DFT results

## α-quartz-type beryllium fluoride, (0001) face, 8.8-Å-thick slab
DFT (LDA) results
calculated smallest direct gap: 6.668 eV

## Mn1 Zn1 (space group Pm-3m), (110) face, 10.4-Å-thick slab
PET-OMat-S (machine-learned potential) results
surface energy: 1.41 J/m²

## ordered Hf0.5Zr0.5O2 (space group P21/m), (010) face, 5.4-Å-thick slab
DFT (LDA) results
calculated smallest direct gap: 2.944 eV

## Re1 Sb4 (space group P-1), (010) face, 19.4-Å-thick slab
DFT (PBEsol) results
surface energy: 0.60 J/m²

## ordered W0.75Mo0.25S1.75Se0.25 (space group P3m1), neutral v_S defect (site 7 of 7), supercell size: 48 atoms, reference: pure elements
DFT (LDA) results
remark: doubtful: it includes the strain energy of another functional's geometry
formation energy: 3.87 eV

## zincblende zinc telluride, (110) face, 15.0-Å-thick slab
DFT (PBEsol) results
electron affinity: 3.53 eV
experimental value: ZnTe (cubic, F-43m): electron affinity 3.5 eV

## ordered In0.25Ga0.25Al0.5P (space group R3m), (11-20) face, 5.9-Å-thick slab
DFT (r2SCAN) results
ionization energy: 5.74 eV

## O3-type sodium chromium disulfide, (11-20) face, 7.1-Å-thick slab
LAK results
remark: doubtful: it includes the strain energy of another functional's geometry
surface energy: 0.91 J/m²

## Ag1 Cu2 Ni1 (space group P21/m), (010) face, 6.6-Å-thick slab
MACE-MPA-0 (machine-learned potential) results
surface energy: 1.20 J/m²

## orthorhombic dimolybdenum carbide, (001) face, 10.4-Å-thick slab
optB88-vdW results
remark: doubtful: it includes the strain energy of another functional's geometry
surface energy: 3.38 J/m²

## gold monoselenide (AuSe), (010) surface slab, ca. 8 Å thick, outermost gold exchanged for silver
DFT (r2SCAN) results
ionization energy: 4.56 eV

## ordered AlTe0.5Se0.5 (space group R3m), isolated sheet, number of layers: 2
DFT (LDA) results
cleavage energy: 0.15 J/m²